{"formula": "Ti(CH3)Cl3/SiCl4/H2 thermal ALD of TiSi2 on Si/Ti-terminated C54-TiSi2(131) (a < b < c axes)", "case": "doses: 10 Pa for 2 s then 100 Pa for 10 s then 100 Pa for 10 s, with 5 s purges", "xc": "a mean-field microkinetic model on rev-vdW-DF2 (worse than guessing on published processes)", "remark": "this model missed its lab check; growth from the precursor alone may be false; the model has no sink for the precursor's carbon, so any that stays limits growth; saturation is unsure, as dense layers rebuild the surface; no growth of TiSi2, with solid C favoured; that may be false, as this functional puts deposition too far uphill", "net Si growth per cycle (100 °C) [atoms/nm²]": -0.0055, "net Ti growth per cycle (100 °C) [atoms/nm²]": 0.00}
{"formula": "thermal ALD of ZrSi2 on Si-terminated ZrSi2(021) (axes c < a < b) from Zr(N(CH3)2)4, then SiHCl3, then H2", "case": "doses: 10 Pa for 2 s then 100 Pa for 10 s then 100 Pa for 10 s, with 5 s purges", "xc": "a mean-field microkinetic model on optB88-vdW//rev-vdW-DF2 (worse than guessing on published processes)", "remark": "this model missed its lab check; growth from the precursor alone may be false; the model has no sink for the precursor's carbon, so any that stays limits growth; saturation is unsure, as dense layers rebuild the surface; self-limited growth, off the film's composition, with solid C favoured; the cycles swing, perhaps falsely, and their mean is taken", "net Si growth per cycle (200 °C) [atoms/nm²]": 0.39, "net Zr growth per cycle (200 °C) [atoms/nm²]": 0.39}
{"formula": "thermal ALD of Ti5Si3 on Si/Ti-terminated Ti5Si3(0001) from Ti(N(CH3)2)2Cl2, then SiH4", "case": "doses: 10 Pa for 2 s then 100 Pa for 10 s, with 5 s purges", "xc": "a mean-field microkinetic model on RPBE//rev-vdW-DF2 (worse than guessing on published processes)", "remark": "this model missed its lab check; growth from the precursor alone may be false; the model has no sink for the precursor's carbon, so any that stays limits growth; self-limited growth", "net Si growth per cycle (200 °C) [atoms/nm²]": 0.27, "net Ti growth per cycle (200 °C) [atoms/nm²]": 0.35}